{"formula": "a-HfO2 (F coverage: 6.7 nm⁻²)", "case": "reaction MoCl5 → MoCl4* + Cl*, 1.19 nm² of surface per supercell", "xc": "r2SCAN+rVV10", "remark": "one patch of a glass that a learned potential made; the slab has a lower form", "Mo-O distance at the transition state (a bond that the reaction forms) [Å]": 1.75, "Cl-Hf distance at the transition state (a bond that the reaction forms) [Å]": 2.46, "Mo-Cl distance at the transition state (a bond that the reaction breaks) [Å]": 3.05, "lower bound on the transition state's imaginary frequency [cm-1]": 60, "zero-point correction to the transition-state energy (relative to the separated reactants) [eV]": 0.03}